Computed values

Task: estimate the DFT (PBEsol) result for SnZrPb2O6 [P4/mmm, No. 123].
Answer: average volume per atom 13.8 Å³/atom

Task: estimate the DFT (r2SCAN) result for SnCdSb2 [P3m1, No. 156] (+2% uniaxial deformation along [0001]).
Answer: density of states N(E) averaged over approximately EF ± 0.2 eV 0.236 states/eV per atom, E_strain 2.542 meV/atom and tension-positive uniaxial stress 1.226 GPa

Q: What does SevenNet-0 (machine-learned potential) give for Ti3PdLa2O10 [I-4m2, No. 119]?
A: The C44 is 34.47 GPa, the νH is 0.301, the longitudinal sound speed in the polycrystalline material is 5.577 km s⁻¹, the speed of sound (shear waves, polycrystal) is 2.974 km s⁻¹ and the Debye temperature derived from elastic moduli is 424.7 K.

Task: estimate the GLLB-SC result for In2ScYN4 [Fmmm, No. 69].
Answer: hole effective mass (harmonic mean over directions) 0.601 m_e